Simulation summary

## scandium(III) selenide (Sc$_2$Se$_3$) in P2$_1$/m, monoclinic, (010) facet, 13.3 Å thin film
PBEsol results
EA: 4.6 eV

## SbS2 in C2/m, sheet, 2 layers
r2SCAN+D3(BJ) results
cleavage energy: 0.5 J m-2

## Ti$_4$GeSi in P4/mcc, tetragonal
PBEsol results
mean density of states in a window of roughly ±0.4 eV centred on E$_F$: 0.665 states/eV per atom

## Zr$_2$Ru$_3$PdSi$_3$ in Amm2, orthorhombic, (010) facet, 10.9 Å thin film
HSE12s results
remark: doubtful: it includes the strain energy of another functional's geometry
surface energy: 2.6 J m-2